Compound & Symmetry & Case & Theory & Remark & Result \\
\hline
gaseous SiH(OH) & - & name: hydrido(hydroxo)silicon & ωB97X-D3(BJ) & - & zero-point energy 0.574 eV \\
clean monoclinic HfO2(-111) surface & - & Si atom (in C3H10NSi; bonded to N and 3 C) of reacted SiMe3(NHSiMe3) (split into C3H9Si (on O) and C3H10NSi (on Hf)), adsorption density 0.76 nm⁻² & HSE06 ΔSCF on r2SCAN+rVV10 geometries & not checked against measurements; other products may be lower & core-level Si 2p3/2 binding-energy shift (relative to Si bonded to N and 3 C in gaseous SiMe3(NHSiMe3)) -0.75 eV \\
Cl atom loss from gaseous HfCl4(AsH3) to form HfCl3(AsH3) & - & - & PBE0-D3(BJ)//ωB97X-D3(BJ) & not checked against measurements & bond dissociation energy at 0 K 5.06 eV \\
clean anatase TiO2(101) surface & - & ordered monolayer of the phosphonic acid C8H19O3P (R-PO(OH)2 → RPO3H* + H*, R = octyl, H* on a surface anion) & r2SCAN+rVV10 on rev-vdW-DF2 geometries & this kind of calculation missed its lab check; at one density or more, protons moved, so the layer isn't quite the equation's product & packing density with the lowest energy per molecule (out of 2.58, 3.45 and 5.17) 2.58 molecules/nm² \\
8-formula-unit SrHfO3 perovskite supercell with 4 Ca substituted for Sr & - & single SQS, relaxed to zero stress & r2SCAN+rVV10 & not checked against measurements; the perovskite cell's tilts and polarity may come from its cation order & energy relative to 0.5 perovskite SrHfO3 + 0.5 perovskite CaHfO3 60.1 meV per formula unit \\
InGaZnO4 (IGZO) & P2/m & S dopant on an O site (SO), Ga and Zn ordered in rows, charge +1, spin 1/2, on the O site with 2 Ga and 2 Zn at a mean 2.03 Å, about Cs symmetry, nucleus: In with 6 O at 2.14 to 2.24 Å, 4.64 Å from the atom with the most spin, mean of 2 alike & HSE06 hybrid DFT & this charge is never the stable one & quadrupole coupling eQVzz/h of ¹¹⁵In 201 MHz; field-gradient asymmetry η 0.51; net spin on the atom (in its Voronoi cell) 0.000 electrons; net s spin on the atom (in its PAW sphere) -0.001 electrons; net d spin on the atom (in its PAW sphere) 0.001 electrons \\
nitrogen incorporated in place of oxygen in an amorphous In-Ga-O network (In-to-Ga ratio of 1 to 2) & - & originally four-coordinate O site, 1.85 Å to Ga, 2.12 Å to In, 2.19 Å to In, 2.21 Å to Ga & r2SCAN meta-GGA & a learned potential made the glass; not checked against measurements, and a related check on crystals missed; one site in one model & transition level above valence band (+1/-1) 0.62 eV \\
H-transfer step from adsorbed CH2CH2I to the Ru(0001) surface, CH2CH2I* → CH2ICH* + H* & - & - & harmonic transition-state theory on optB88-vdW//rev-vdW-DF2 & the same calculation in rev-vdW-DF2 missed its lab check on barriers; only an estimate, as no saddle converged; a reactant or product has no intact minimum & log10 of the backward rate constant in s⁻¹ (300 °C, per site at unit coverages) 10.3 \\
gas-phase dissociation Rh(acac)(cod)⁺ → Rh(cod) + acac⁺ (rearranged) & - & acac: acetylacetonato, cod: 1,5-cyclooctadiene & ωB97M-V//ωB97X-D3(BJ) & not checked against measurements & dissociation energy at 0 K 5.74 eV \\
thermal ALD of Rh on Rh(111) from Rh(CH2CHCHCH2)Cp, then N2H4 & - & doses: 10 Pa for 2 s then 100 Pa for 10 s, with 5 s purges & a mean-field microkinetic model on RPBE//rev-vdW-DF2 (worse than guessing on published processes) & this model missed its lab check; the precursor already loosens a ligand as it lands; the model has no sink for the precursor's carbon, so any that stays limits growth; no growth of Rh, with solid C favoured; that may be false, as this functional puts deposition too far uphill & net Rh growth per cycle (100 °C) 0.00 atoms/nm²; net Rh growth per cycle (200 °C) 0.00 atoms/nm²; net Rh growth per cycle (300 °C) 0.011 atoms/nm² \\
4H-silicon carbide & - & P dopant on a Si site next to an O dopant on a C site (PSi–OC), 4H polytype, charge +1, on the Si site with 4 C at 1.88 to 1.89 Å and the C site with 4 Si at 1.88 to 1.90 Å, atom: P with 3 C at 1.84 to 1.85 Å, part of the defect & PBEsol ΔSCF on r2SCAN geometries & such values missed their lab check, which had only other elements & core-level P 2p binding-energy shift (relative to P on Si's site at charge +1) -1.98 eV \\
electron-attachment-induced fragmentation of vapor-phase CHClBrI into CHClBr⁻ and neutral I & - & - & PBE0-D3(BJ)//ωB97X-D3(BJ) & not checked against measurements & thermochemical threshold energy at 0 K 0.48 eV \\